Simulation summary

| compound | symmetry | case | method | average outward movement of the atoms coordinating the defect site [angstrom] | greatest distance moved by any host atom [angstrom] |
|---|---|---|---|---|---|
| MgCdZn2O4 | R3m | neutral Cd-on-Mg antisite, 32-atom cell | r2SCAN meta-GGA | 0.181 | 0.239 |
| La9Co2Sn3 | P-3m1 | neutral La vacancy (14-fold site), 28-atom cell | r2SCAN meta-GGA | 0.019 | 0.492 |
| Pd9Sn2Bi | P4/mmm | neutral Sn vacancy, 24-atom cell | r2SCAN meta-GGA | -0.016 | 0.097 |
| orthorhombic CuIr₃Hf₄ | No. 25 | point defect V_Ir⁰ (site 1 of 3), supercell size: 32 atoms | r2SCAN meta-GGA | -0.012 | 0.147 |
| PtNiC6N6 | Fm-3m | neutral N vacancy, 28-atom cell | r2SCAN meta-GGA | -0.117 | 0.129 |
| orthorhombic Sn₃PbTe₄ | No. 65 | point defect Te_Sn⁰ (site 2 of 2), supercell size: 32 atoms | r2SCAN meta-GGA | 0.090 | 0.106 |
| monoclinic VTi₃GeSi₇ | No. 3 | point defect v_Ti⁰ (next to 10 Si), supercell size: 36 atoms | r2SCAN meta-GGA | -0.054 | 0.153 |
| tetragonal ZnIr₄Ca₂P₃ | No. 115 | point defect V_P⁰ (5-fold site), supercell size: 30 atoms | r2SCAN meta-GGA | 0.172 | 0.670 |
| Fe2RhPd | P4/mmm | neutral Rh-on-Fe antisite, 32-atom cell | r2SCAN meta-GGA | 0.005 | 0.084 |
| GeBiSbTe4 | P2 | neutral Sb-on-Bi antisite (site 1 of 2), 28-atom cell | r2SCAN meta-GGA | -0.045 | 0.085 |
| Au5Ag2 | P-1 | neutral Au vacancy (next to 3 Ag and 9 Au), 28-atom cell | r2SCAN meta-GGA | -0.044 | 0.094 |
| tetragonal Ag₄LaMg₈ | No. 139 | point defect V_La⁰, supercell size: 52 atoms | r2SCAN meta-GGA | -0.011 | 0.191 |